Calculated properties

| Compound | Symmetry | Case | Theory | Shortest V–Al bond length at peak stress among bonds present in the unstrained crystal [angstrom] | max. V-Al interatomic distance at max. stress (zero-strain neighbor list) [angstrom] | Shortest V–C bond length at peak stress among bonds present in the unstrained crystal [angstrom] | max. V-C interatomic distance at max. stress (zero-strain neighbor list) [angstrom] | Shortest Al–Al bond length at peak stress among bonds present in the unstrained crystal [angstrom] | Maximum Al-Al distance at maximum stress among pairs that are neighbors at zero strain [angstrom] |
|---|---|---|---|---|---|---|---|---|---|
| V2AlC | P63/mmc | MAX phase, [2-1-10] shear in the (0001) plane with the other five stress components relaxed | r²SCAN | 2.63 | 3.03 | 1.97 | 2.05 | 2.87 | 2.88 |